Simulation summary

Si(OEt)4 adsorbed on Ru(0001), with a quarter layer of O in hcp hollows (2×2), 0.99 intact molecules per nm² | r2SCAN+rVV10 | adsorbate net charge from Bader analysis 0.02 e | adsorbate-induced work-function shift, Δφ -1.76 eV